compound  system  theory  remark  E$_{mig}$ for diffusion in three dimensions [eV]
GaAs  interstitial W ($\mathrm{W_{i}}$) diffusion, q=+2, unpaired electrons: 2  DFT-HSE06  The search reached its limit of time before it had tried every likely hop, so a lower path is likelier than usual; If the spin changes on the way, to 4 unpaired electrons, the barrier in r2SCAN could be as low as 1.17 eV; If the spin changes on the way, to 4 unpaired electrons, the barrier in HSE06 could be as low as 1.24 eV  1.49